[SevenNet-0 (machine-learned potential)] PdPtIn2F12 in C2/m, No. 12 (remark: doubtful: it includes the strain energy of another functional's geometry): energy of mixing from PtInF6 and PdInF6 in the C2/m structure = 12.32 meV/atom